Q: What does PET-OMat-S (machine-learned potential) give for the (100) surface of V3C in Pmmn (8.3 Å film)?
A: The surface energy γ is 2.4 J m-2.